Computed values

crystal & symmetry & case & theory & surface formation energy [J m-2] \\
\hline
Tl$_2$Se$_3$ (dithallium triselenide) & C2/c, No. 15 & (010) surface, thickness t = 12.6 Å & DFT-r2SCAN & 0.2 \\